Within r2SCAN, paraelectric Sn$_{2}$P$_{2}$S$_{6}$ is found to have a per-axis rms displacement of Sn atoms from equilibrium at 0 K of 0.052 Å, a per-axis rms displacement of P atoms from equilibrium at 0 K of 0.049 Å and a per-axis rms displacement of S atoms from equilibrium at 0 K of 0.060 Å.
Within r2SCAN, KNaEuNbO$_{5}$ in P4/nmm, no. 129 is found to have a per-axis rms displacement of K atoms from equilibrium at 0 K of 0.069 Å, a per-axis rms displacement of Na atoms from equilibrium at 0 K of 0.058 Å, a per-axis rms displacement of Eu atoms from equilibrium at 0 K of 0.032 Å, a per-axis rms displacement of Nb atoms from equilibrium at 0 K of 0.033 Å and a per-axis rms displacement of O atoms from equilibrium at 0 K of 0.061 Å.
Within r2SCAN, Ti$_{6}$CO$_{2}$ in P$\bar{3}$1m, no. 162 is found to have a per-axis rms displacement of Ti atoms from equilibrium at 0 K of 0.041 Å, a per-axis rms displacement of C atoms from equilibrium at 0 K of 0.054 Å and a per-axis rms displacement of O atoms from equilibrium at 0 K of 0.052 Å.
C$_{6}$H$_{12}$N$_{6}$O$_{10}$Zn in P$\bar{1}$, no. 2 was studied in r²SCAN+rVV10, where its per-axis rms displacement of Zn atoms from equilibrium at 0 K equals 0.050 Å, its per-axis rms displacement of C atoms from equilibrium at 0 K equals 0.061 Å, its per-axis rms displacement of O atoms from equilibrium at 0 K equals 0.077 Å, its per-axis rms displacement of N atoms from equilibrium at 0 K equals 0.062 Å and its per-axis rms displacement of H atoms from equilibrium at 0 K equals 0.141 Å.